First-principles data

DFT-PBEsol run on Mo3TlTe3 [P63/m], neutral C interstitial, 28-atom cell, from the pure elements finished: defect formation energy = 2.08 eV
EAM (force field) run on PtCu2Al2 [C2/m], (001) surface, 13.4 Å film finished: surface formation energy = 1.70 J m-2
WC run on PVO4 [I-4] (remark: doubtful) finished: hole conductivity effective mass (directional harmonic mean) = 6.512 m₀
DFT-PBEsol run on Co2ZrSi2(100) surface [I4/mmm], 7.4 Å slab finished: surface formation energy = 2.88 J m-2
DFT (LDA) run on LaTeF(100) surface [P4/nmm], 10.6 Å slab finished: calculated smallest valence-to-conduction band gap at the same k-point = 1.151 eV
DFT-r2SCAN run on brannerite-type ThTi2O6(010) surface, 5.7 Å slab finished: conduction band minimum below the vacuum level = 2.92 eV
PET-OMAD-S (machine-learned potential) run on ScYAlN3 [Cc] finished: average volume per atom = 13.5 A^3/atom
DFT-PBE run on Ti7NbC4 [R3m], C-site Cl (Cl_C) (next to 1 Nb and 5 Ti), doped with 12.5% chlorine finished: unit-cell parameter a = 6.171 Å, c-axis length = 15.08 Å, mean distance between the dopant and its 6 nearest neighbours = 2.335 Å, ΔV/V (per-atom volumes) = 2.390 %
DFT-PBEsol run on Ta3CN2 [Amm2] finished: enthalpy of formation = -1.02 eV/atom
MACE-MPA-0 (machine-learned potential) run on CdPbO2 [P21/m] (remark: doubtful: it relaxed to a cell whose proportions differ from the given one's by over 8%) finished: average volume per atom = 20.6 A^3/atom
DFT (LDA) run on TaRe [Cmmm], (100) surface, 9.4 Å film finished: ⟨d_NN⟩ = 2.606 Å, slab thickness between the outermost nuclei = 7.810 Å, minimum nearest-neighbour distance = 2.548 Å
DFT-PBEsol run on TiGeCSi [P3m1] finished: unit-cell parameter a = 3.626 Å, c-axis length = 5.521 Å